DFT results

Compound & System & Method & Remark & Result \\
\hline
InGaZnO$_{4}$ (R3m) doped with antimony to 4.9×10²⁰ atoms/cm³ (4% of the indium sites) & non-SOC calculation, crystal with distinct Ga and Zn layers, ordered array of charge-neutral dopants, undoped lattice constants from r2SCAN & DFT-r2SCAN & not checked against measurements & calculated average position of the impurity-derived gap band with respect to the valence band top 1.50 eV; calculated lower edge of the in-gap impurity band relative to the VBM 1.28 eV; calculated E$_{max}$(in-gap impurity band) − E$_{v}$ 1.56 eV; electron occupancy of the impurity band in the bandgap 100 %; weight of the in-gap impurity states on the Sb site 29 %; weight of the in-gap impurity band on the neighbors of Sb 49 % \\
Zn$_{2}$SnO$_{4}$ (P$_{4122}$), with 12.5% of Zn replaced by Si (3.1 × 10^21 cm^-3) & uncharged dopants in a regular array, each next to 4 oxygen atoms, r2SCAN lattice as before doping, point symmetry 1 at the dopant, SOC ignored & TASK on r2SCAN geometries & not checked against measurements; the host is distorted throughout the cell & calculated average position of the impurity-derived gap band with respect to the valence band top 2.47 eV; calculated lower edge of the in-gap impurity band relative to the VBM 1.68 eV; calculated E$_{max}$(in-gap impurity band) − E$_{v}$ 2.77 eV; electron occupancy of the impurity band in the bandgap 100 %; weight of the in-gap impurity states on the Si site 2 %; weight of the in-gap impurity band on the neighbors of Si 17 % \\